model SiOCH: methylated a-SiO2, 2.8 Si-CH3 nm⁻², 1.4 OH nm⁻², reaction BuPO3H2 → O2P(OH)Bu* + H* (by O-H scission, opening one of the surface's Si-O bonds; BuPO3H2 = butylphosphonic acid), supercell area of 1.45 nm² by r2SCAN+rVV10 (remark: one patch of a glass that a learned potential made; the slab may have a lower form) → H-O distance at the transition state (a bond that the reaction forms) 1.04 Å, O-Si distance at the transition state (a bond that the reaction forms) 1.77 Å, O-H distance at the transition state (a bond that the reaction breaks) 1.49 Å, O-Si distance at the transition state (a bond that the reaction breaks) 2.07 Å, lower bound on the transition state's imaginary frequency 73 cm-1